Calculated properties

Crystal & Symmetry & Case & Theory & Remark & Result \\
\hline
RuCo2NiRh2Al6 & Pmm2, #25 & - & DFT-PBEsol & - & average volume per atom 12 Å³ per atom \\
SnGeSi2Se8 & C2, #5 & - & DFT-HSE06 & - & calculated widest band gap in the vicinity of the Fermi level 2.630 eV; calculated HOMO-LUMO energy gap ΔEHL 2.630 eV \\
ordered HgSe0.5Te0.5 & I-42d, #122 & sulfur replacing tellurium (STe), 1 in 8 & WC & doubtful: it includes the strain energy of another functional's geometry & substitutional energy -0.2 eV \\
Mg3Y3AuCu2 & P31m & neutral Au-on-Cu antisite, 27-atom cell & DFT-PBEsol & - & average DOS within approximately ±0.4 eV of the Fermi level 0.840 states/eV per atom \\